Calculated properties

formula  space group  functional  remark  excess enthalpy over a mechanical mixture of P21/m KGeF2Cl and P21/m KGeF2I [meV/atom]
K2Ge2F4ICl  Pm  LDA  doubtful: it includes the strain energy of another functional's geometry  20.83